[ωB97X-D3(BJ)] gaseous NF3⁻, doublet, much stretched, anion of: nitrogen trifluoride: N-F distance (min.) = 1.378 Å